Calculated properties

r²SCAN on r²SCAN+rVV10 geometries predicts that a surface O atom (bonded to H and Si, and to Ga of the adsorbate; donating an H bond to O; level with the adsorbate-free surface's top heavy atom) beside intact adsorbed GaEt3 on hydroxylated α-cristobalite SiO2(101) (single silanols, 4.9 OH/nm²) (adsorption density 0.61 nm⁻²) has a ground-state q_Bader(O) of -1.49 e and a Bader charge of O with the core hole (hole charge included) of -1.04 e.
r²SCAN on r²SCAN+rVV10 geometries predicts that a surface O atom (bonded to O and 3 Hf; 2.2 Å below the adsorbate-free surface's top heavy atom) beside reacted F2 (split into 2 × F (on Hf)) on HfO2(-111) (monoclinic, clean surface) (adsorption density 0.76 nm⁻²) (remark: other products may be lower) has a ground-state q_Bader(O) of -0.76 e.
r²SCAN on r²SCAN+rVV10 geometries predicts that a surface O atom (bonded to 2 Al; accepting an H bond from N; 2.3 Å below the adsorbate-free surface's top heavy atom) beside reacted Hf(NEtMe)4 (turned into C12H33HfN4 (with H from the slab, on O)) on amorphous Al2O3 surface at a coverage of 7.2 OH per nm² (adsorption density 0.45 nm⁻²) (remark: one small patch, and a learned potential made the glass; the surface is metastable, as it has a lower form; other products may be lower) has a ground-state q_Bader(O) of -1.62 e and a Bader charge of O with the core hole (hole charge included) of -0.91 e.